First-principles data

1. CuPt-ordered In0.5Ga0.5Sb(11-20), film thickness 8.9 Å: GGA-PBEsol valence band maximum below the vacuum level 4.59 eV
2. B1 cesium bromide(001), film thickness 14.4 Å: GGA-PBEsol valence band maximum below the vacuum level 5.67 eV [experiment: CsBr (Pm-3m): ionisation energy = 7.29 eV (photoelectric threshold)]
3. periclase (magnesia), (001) surface plane, film thickness 8.3 Å: DFT-LDA valence band maximum below the vacuum level 5.51 eV [experiment: MgO (Fm-3m): ionisation energy = 6.7 eV (MIES)]
4. ScSbSe2Te in R3m, ultrathin sheet, 2 monolayers: optB88-vdW (remark: doubtful) valence band maximum below the vacuum level 6.49 eV